First-principles data

According to r2SCAN+rVV10, CsPmCdTe3 in Cmcm has a volume per atom of 38.0 A^3/atom.
According to r2SCAN, LiBi2PtO6 in P21/c has a volume per atom of 12.4 A^3/atom.